Simulation summary

Crystal, Space group, Theory, Density of states within about 0.2 eV of the Fermi energy [states/eV per atom], Mean carrier speed at the Fermi energy [10⁵ m/s], Spin polarization around the Fermi energy [%], Largest local magnetic moment (spin contribution) [μ_B]
rhombohedral SrCoCuZn, R3m, vdW-DF-cx, 0.923, 2.470, -32.36, 0.569